crystal  space group  method  result
LaTe2O5Br  I4/mmm  r2SCAN + SOC  spin-orbit-induced spin splitting in the valence band 0.00 meV; α (VB spin splitting) 0.00 eV Å; conduction-band spin splitting 0.00 meV; k-linear conduction-band spin-splitting coefficient 0.00 eV Å
Ge5TeSe4  C2/m  DFT-r2SCAN  average atomic basin volume of germanium from Bader analysis 18.6 Å3; average atomic basin volume of tellurium from Bader analysis 31.3 Å3; average atomic basin volume of selenium from Bader analysis 26.8 Å3
monoclinic NiPd4Pt  P2/m  DFT-r2SCAN  average volume per atom 14.5 Å³/atom
orthorhombic Hf3SnB  Cmcm  DFT-r2SCAN  modulus of elasticity in shear 85.4 GPa; tensile modulus 211 GPa; ν 0.23; D_calc 11.6 g/cm3; bulk modulus 130 GPa; universal anisotropy index A^U 0.36